First-principles data

## Ba8Bi3C6H6Te3I4F15 [P3]
HSE06 with spin-orbit coupling results
E$_{g}$^dir − E$_{g}$ (HSE06+SOC): 0.02 eV

## YBiO3 [R3c]
HSE06 with spin-orbit coupling results
E$_{g}$^dir − E$_{g}$ (HSE06+SOC): 0.15 eV
HSE06 VBM valley splitting: 0.000 meV
Rashba-like share of the spin pattern at the bottom of the conduction band (HSE06 hybrid functional): 67 %

## CsSnBi [P3m1]
HSE06 with spin-orbit coupling results
E$_{g}$^dir − E$_{g}$ (HSE06+SOC): 0.16 eV
HSE06 VBM valley splitting: 0.000 meV
Rashba-like share of the spin pattern at the bottom of the conduction band (HSE06 hybrid functional): 100 %

## PbCO$_{3}$ [P3$_{2}$21]
HSE06 with spin-orbit coupling results
E$_{g}$^dir − E$_{g}$ (HSE06+SOC): 0.11 eV
HSE06 VBM valley splitting: 14 meV
Rashba-like share of the spin pattern at the bottom of the conduction band (HSE06 hybrid functional): 16 %

## Sr$_{6}$BiS$_{2}$ClF$_{10}$ [I4mm]
HSE06 with spin-orbit coupling results
E$_{g}$^dir − E$_{g}$ (HSE06+SOC): 0.01 eV